Relaxed structures from a DFT study of Ru substituting for Ni at the coincidence interface of NiAl(110) with bcc Ta(110)

They can include metastable forms and reference structures, such as a clean host or a free molecule. Learned potentials proposed many of the starting structures, and made any amorphous part.

A slab (Al48Ni47RuTa36), relaxed in r2SCAN with the first 21 atoms held:
132
Lattice="8.5906 0 0 2.8635 8.0993 0 0 0 36.48" pbc="T T F"
Ta 1.503 1.775 13.38
Ta 4.367 1.775 13.38
Ta 7.23 1.775 13.38
Ta 3.086 4.408 13.448
Ta 5.95 4.408 13.448
Ta 8.814 4.408 13.448
Ta 4.67 7.041 13.38
Ta 7.533 7.041 13.38
Ta 10.397 7.041 13.38
Ni 1.654 0.359 15.676
Ni 4.518 0.359 15.676
Ni 7.381 0.359 15.676
Al 3.048 2.416 15.734
Al 5.911 2.416 15.734
Al 8.775 2.416 15.734
Ni 1.654 4.408 15.704
Ni 4.518 4.408 15.704
Ni 7.382 4.408 15.704
Al 3.125 6.4 15.734
Al 5.989 6.4 15.734
Al 8.852 6.4 15.734
Ru 4.027 1.719 4.816
Ta 5.928 0.385 6.398
Ta 2.155 3.036 6.387
Ta 9.768 5.773 6.448
Ta 3.07 0.323 6.543
Ta 0.21 0.377 6.458
Ta 7.871 3.042 6.457
Ta 5.013 3.095 6.538
Ta 6.952 5.733 6.48
Ta 3.994 5.814 6.482
Ta 1.201 1.71 8.727
Ta 6.912 1.712 8.728
Ta 3.087 4.42 8.713
Ta 8.829 4.401 8.691
Ta 7.851 7.109 8.729
Ta 10.697 7.127 8.708
Ta 4.057 1.708 8.818
Ta 5.982 4.437 8.759
Ta 4.952 7.096 8.776
Ta 2.169 3.083 11.045
Ta 7.899 3.081 11.041
Ta 9.736 5.741 11.025
Ta 0.222 0.361 11.088
Ta 3.081 0.362 11.102
Ta 5.948 0.36 11.095
Ta 5.041 3.082 11.05
Ta 4.008 5.737 11.052
Ta 6.869 5.746 11.053
Al 0.223 0.358 17.728
Al 3.087 0.358 17.729
Al 5.95 0.358 17.729
Ni 1.645 2.36 17.749
Ni 4.508 2.36 17.749
Ni 7.372 2.36 17.749
Al 3.086 4.407 17.75
Al 5.95 4.407 17.749
Al 8.814 4.407 17.749
Ni 4.528 6.455 17.745
Ni 7.392 6.455 17.745
Ni 10.255 6.455 17.744
Ni 1.654 0.358 19.766
Ni 4.519 0.357 19.766
Ni 7.382 0.357 19.766
Al 3.084 2.382 19.775
Al 5.948 2.382 19.775
Al 8.811 2.382 19.776
Ni 1.655 4.407 19.775
Ni 4.518 4.407 19.775
Ni 7.382 4.406 19.774
Al 3.089 6.432 19.769
Al 5.953 6.431 19.768
Al 8.817 6.431 19.769
Al 0.223 0.358 21.794
Al 3.088 0.357 21.793
Al 5.949 0.357 21.793
Ni 1.656 2.376 21.805
Ni 4.518 2.378 21.801
Ni 7.38 2.38 21.805
Al 3.088 4.406 21.797
Al 5.949 4.406 21.798
Al 8.814 4.405 21.798
Ni 4.52 6.437 21.788
Ni 7.382 6.433 21.788
Ni 10.246 6.435 21.792
Ni 1.66 0.357 23.819
Ni 4.52 0.353 23.815
Ni 7.376 0.358 23.811
Al 3.097 2.381 23.836
Al 5.94 2.382 23.836
Al 8.814 2.382 23.833
Ni 1.661 4.404 23.819
Ni 4.517 4.409 23.823
Ni 7.377 4.405 23.826
Al 3.087 6.434 23.816
Al 5.95 6.431 23.816
Al 8.814 6.427 23.816
Al 0.223 0.361 25.827
Al 3.089 0.358 25.841
Al 5.948 0.355 25.837
Al 3.089 4.407 25.84
Al 5.949 4.405 25.845
Al 8.814 4.401 25.83
Ni 4.518 6.437 25.848
Ni 7.382 6.425 25.848
Ni 10.245 6.431 25.849
Ni 1.68 2.386 25.865
Ni 4.518 2.381 25.925
Ni 7.357 2.376 25.865
Ni 4.522 0.343 27.837
Ni 1.646 0.357 27.841
Ni 7.384 0.371 27.835
Al 8.814 2.381 27.829
Ni 1.653 4.391 27.839
Ni 4.514 4.418 27.84
Ni 7.391 4.405 27.845
Al 3.081 6.438 27.865
Al 5.95 6.431 27.871
Al 8.82 6.425 27.865
Al 3.121 2.373 27.972
Al 5.916 2.388 27.972
Ni 1.564 2.378 29.765
Ni 7.473 2.383 29.765
Ni 4.5 6.352 29.791
Ni 10.246 6.43 29.779
Ni 7.401 6.508 29.79
Al 3.034 0.347 29.918
Al 5.99 0.38 29.916
Al 3.048 4.381 29.918
Al 6.002 4.415 29.919
Al 0.231 0.326 29.99
Al 8.806 4.436 29.991
